Calculated properties

## bare (110)-oriented molybdenum surface, O atom (bonded to C and Si) of intact adsorbed (3-aminopropyl)triethoxysilane, 0.65 nm⁻² coverage
r²SCAN on r²SCAN+rVV10 geometries results
Bader charge of O (ground state): -1.40 e

## HI* → H* + I* step on Si-terminated NiSi2(111) carrying a preadsorbed iodine density of 6.9 per nm², A = 1.15 nm²
RPBE//rev-vdW-DF2 results
remark: not checked against measurements; an adsorbed state may be short-lived
reaction energy (each species adsorbed separately): -0.47 eV

## rock salt ZnO with Si on 4.17% of the cation sites and compensating vacancies on 4.17% of the cation sites, stress-free, one quasi-random Zn44Si2O48 cell
r²SCAN+rVV10 results
remark: the same calculation in HSE06 missed its lab check
calculated band gap (counting any defect levels): 1.8 eV

## HfZrO4 [Pc], Mg on Hf's site next to Y on Zr's site, an ordered alloy, in its lowest form at each charge
DD-r²SCAN results
remark: the pair may not be bound; not checked against measurements
relaxation volume (charge -3, Fermi level at the valence band top): 9.9 Å³
relaxation volume (charge -3, Fermi level at the conduction band bottom): 3.4 Å³
slope of the formation energy with tensile biaxial strain in the (001) plane (charge -3, Fermi level at the valence band top): -155 meV/%
slope of the formation energy with tensile strain under uniaxial stress along [100] (charge -3, Fermi level at the valence band top): 23 meV/%

## wurtzite AlN [P63mc], Ga on Al's site next to a vacancy of Al, charge -1, spin 1, about C1 symmetry, nucleus: N with 3 Al at 1.87 to 1.89 Å, with the most spin
DD-PBE0 on HSE06 geometries results
isotropic ¹⁴N hyperfine coupling a: 14.7 MHz
axial ¹⁴N hyperfine coupling b (A∥ = a + 2b): 18.3 MHz
quadrupole coupling eQVzz/h of ¹⁴N: 5.39 MHz
net spin on the atom (in its Voronoi cell): 0.809 electrons

## amorphous indium-zinc oxide (5:1 In:Zn), In atom (bonded to 5 O and 1 H; to 6 O without the defect; 2.14 Å from the defect) at an O vacancy holding one H (charge +1; as H on metal; the missing O was bonded to 3 In; nearest metals In at 1.9 Å, In at 2.0 Å, In at 2.1 Å, In at 3.6 Å and In at 3.7 Å)
HSE06 on r²SCAN geometries results
remark: such values missed their lab check, which had only other elements; a learned potential made the glass
quadrupole coupling C_Q of ¹¹⁵In: 243 MHz

## reaction H3PO4 + Al(OH)2(PH2)(H2O) → P(O)(OH)2(OAl(OH)2(H2O)) + PH3 in aqueous solution, pure water as a continuum only, non-dissociated solutes at 1 mol/L
LC-ωPBE-D3(BJ)/SMD//B3LYP-D4 results
remark: checked against only a few measurements
Gibbs energy of reaction at 25 °C: -126.5 kJ/mol

## diamond(111), with one H on each top C atom, etch step (*C)3CH + H2O(g) → (*C)2CH(OH) + *CH (H2O breaking the C-C back bond), 0.88 nm² cell
r²SCAN+rVV10 results
remark: its k-points omit Γ, so the gap may be too wide
highest occupied level of the slab (before the step, relative to vacuum): -3.98 eV
lowest unoccupied level of the slab (before the step, relative to vacuum): -0.59 eV

## elementary step Rh(CH2CHCH2)(CO)2* → Rh(CO)2* + CH2CHCH2* over Rh(111) in the presence of 6.0 preadsorbed NH species per nm², A = 1.01 nm²
RPBE//rev-vdW-DF2 results
remark: the barrier may be too high, as the path starts above the reactants' lowest state; the layer rearranges into a higher form than its reference, and a lower one may exist; DFT didn't follow the whole path
energy of the transition state relative to the gas-phase reactant: 1.28 eV
energy of the transition state less that on the clean surface, both relative to the gas: 1.98 eV

## H-containing amorphous SiOCN (11 at.% H, simulated as Si40O40N18C10H14), reaction Si-O + H2S → Si-SH + H-O of one molecule with one Si-O bond, one typical bond, r = 1.62 Å, θ(Si–O–Si) = 120°, nearest neighbors of attacked Si: 3 O and 1 N, of leaving O: 2 Si
r²SCAN on r²SCAN+rVV10 geometries results
remark: barely checked against measurements; the glass is a bond-switching model; probably about 0.2 eV too low, to judge by coupled cluster on molecules; the attacked bond doesn't fully break
transition-state energy (relative to the free gas and the empty glass): 3.04 eV
activation barrier (from the molecule's lowest state beside the bond): 3.15 eV

## clean hexagonal 4H-SiC(11-20), C atom (in C4H12NSi; bonded to 3 H and N; one of 2 alike) of reacted SiMe3(NMe2) (split into C4H12NSi (on C and Si) and CH3 (on Si)), 0.93 nm⁻² coverage
HSE06 ΔSCF on r²SCAN+rVV10 geometries results
remark: its lab check passed, but had no case like this; other products may be lower
core-level C 1s binding energy (from the vacuum level of the adsorbate-free surface, calibrated to one measured line): 291.19 eV
core-level C 1s binding-energy shift (relative to the substrate's own line): 3.30 eV

## [GeF(OH)2]− in water, singlet trigonal-pyramidal species
ωB97M-V/SMD//B3LYP-D4 with no outer waters results
HOMO energy: -8.435 eV
LUMO energy (may be a diffuse state): 1.309 eV
continuum solvation energy: -272.2 kJ/mol
dipole moment (about the center of mass): 3.35 D

## zinc blende GaP [#216], vacancy–magnesium complex (VP–MgGa), net charge 0 e
r2SCAN results
remark: such values missed their lab check, which had only other elements; one k-point can split like atoms by about 0.3 eV
initial-state P 2p binding-energy shift from the perfect crystal (mean over 2 atoms 4.0 Å from the defect's centre): 0.22 eV
initial-state Ga 2p binding-energy shift from the perfect crystal (mean over 2 atoms 4.1 Å from the defect's centre): -0.21 eV
initial-state P 2p binding-energy shift from the perfect crystal (mean over 2 atoms 4.6 Å from the defect's centre): 0.10 eV
initial-state P 2p binding-energy shift from the perfect crystal (one atom 4.7 Å from the defect's centre): 0.25 eV

## SnF4(001), reaction Sn(PEt3)2* + 4 F* → Sn vacancy + SnF4(PEt3)2(g) at a top Sn atom (originally bonded to 6 F), 1.65 nm² cell
HSE06-D3(BJ)//r²SCAN+rVV10 results
remark: not checked against measurements; a state may be metastable
desorption energy of the etch product: 3.53 eV

## zinc blende AlP, substitutional chromium impurity at the aluminum site (CrAl), q = +1, S = 2/2, without phonon–carrier scattering, n_def = 1×10²⁰ cm⁻³
HSE06 (partly with r²SCAN force constants) + T-matrix and Boltzmann transport results
remark: the same calculation in r2SCAN missed its lab check on dopants that give free carriers; the defect's scattering is probably a little low; leaves out scattering by the defect's spin or reorientation
lattice thermal conductivity at 300 K (with only the defect's force-constant change): 76.9 W/(m K)

## ZrC [Fm-3m], in tension along [110], other stresses relaxed
r2SCAN results
remark: past the first instability in r2SCAN
distance between the Zr-C neighbours that the load stretches most (at 15% tensile strain): 2.517 Å
distance between the Zr-C neighbours that the load stretches most (at 17.5% tensile strain): 2.547 Å
distance between the Zr-C neighbours that the load stretches most (at 20% tensile strain): 2.578 Å
distance between the Zr-C neighbours that the load stretches most (at 22.5% tensile strain): 2.609 Å
distance between the Zr-C neighbours that the load stretches most (at 25% tensile strain): 2.641 Å
distance between the Zr-C neighbours that the load stretches most (at 27.5% tensile strain): 2.672 Å

## homogeneous gas reaction TiI4 + SiHCl → Ti(SiHClI)I3 (bond insertion)
ωB97X-D3(BJ) results
Ti-I distance (reacting bond in the first reactant): 2.49 Å
Ti-I Mayer bond order (reacting bond in the first reactant): 1.33
Hirshfeld charge on the Ti in the first reactant: 0.17 e

## zinc blende GaAs, gold at an interstitial site (Au_i), net charge +1 e
PBEsol results
remark: rough, as an atom is too loosely held to be harmonic
on-site force constant of Au (softest direction): 1.2 eV/Å²
on-site force constant of Au (intermediate direction): 8.9 eV/Å²
on-site force constant of Au (stiffest direction): 8.9 eV/Å²

## amorphous 2:1:2 indium-gallium-zinc oxide, nearest metal to an H on metal at an O vacancy holding two H (charge 0)
r²SCAN ΔSCF results
remark: not checked against measurements; a learned potential made the glass; most sites include a lasting rearrangement of the glass
core-level Zn 2p binding-energy shift (relative to its element's mean in the defect-free film, mean over 4 sites where that is Zn): 0.39 eV
core-level Zn 2p binding-energy shift (relative to its element's mean in the defect-free film, lowest of 4 sites where that is Zn): -0.12 eV
core-level Zn 2p binding-energy shift (relative to its element's mean in the defect-free film, highest of 4 sites where that is Zn): 0.71 eV
scatter (1σ) of the core-level Zn 2p binding-energy shift (over 4 sites where that is Zn): 0.39 eV

## amorphous indium-zinc oxide (1:2 In:Zn), O atom (neighbours Zn at 1.98 Å (which has 4 O), Zn at 1.99 Å (4 O), Zn at 2.00 Å (4 O), In at 2.08 Å (5 O); 2.38 Å from the defect) at an O vacancy (charge +2; the missing O was bonded to 2 In and 2 Zn; nearest metals In at 2.4 Å, Zn at 2.5 Å, Zn at 2.7 Å, In at 2.8 Å and Zn at 2.9 Å)
LAK on r²SCAN geometries results
remark: such values missed their lab check; a learned potential made the glass; includes a lasting rearrangement of the glass
quadrupole coupling C_Q of ¹⁷O: -3.21 MHz
field-gradient asymmetry η: 0.51

## gas-phase dissociative electron attachment e⁻ + GeCl3(NHMe) → GeCl3 + NHMe⁻
CCSD(T)//ωB97X-D3(BJ) results
remark: not checked against measurements
thermochemical threshold energy at 0 K: 3.02 eV

## hydroxyl-terminated monoclinic HfO2(-111) with 2.3 terminal and 2.3 bridged OH per nm², band of the rock of CH3 bonded to Si (mixed with the antisymmetric Si-C stretch of CH3 bonded to Si; the lower in wavenumber of 2 such; 2 modes per cell) at the reacting site after the step O-H* + SiMe3(NMe2) → O-SiMe3* + HNMe2, simulation cell of 1.3 nm²
r²SCAN+rVV10 results
remark: not checked against measurements; the product may have lower forms
infrared intensity (per cell, field normal to the surface): 0.3 km/mol

## monoclinic ZrO2 [#14], nitrogen–chlorine complex (NO–ClO), charge +1, spin 1/2, on the O site with 3 Zr at a mean 2.09 Å and the O site with 3 Zr at a mean 2.09 Å, about C1 symmetry, nucleus: Cl with 3 Zr at 2.42 to 2.63 Å and 3 O at 2.65 to 2.71 Å, part of the defect, 2.8 Å from the atom with the most spin
HSE06 results
remark: this charge is never the stable one; the isotropic part lacks core polarization; in a test radical the isotropic part was over 25% off the all-electron value
principal ³⁵Cl hyperfine value (smallest in size): -0.61 MHz
principal ³⁵Cl hyperfine value (middle in size): -1.00 MHz
principal ³⁵Cl hyperfine value (largest in size): 1.05 MHz

## missing O atom with N added, near the boundary of amorphous HfO2 on amorphous SiO2, distance from interface 1 into the amorphous HfO2: 5.5 Å
HSE06 results
remark: one site in one model; the passivant doesn't stay bonded at the defect
net spin moment (charge state +5): 0.00 μB
length of the N atom's shortest bond, to O (charge state +5): 1.232 Å
intrinsic atomic orbital (IAO) charge of the N atom (charge state +5): 0.34 e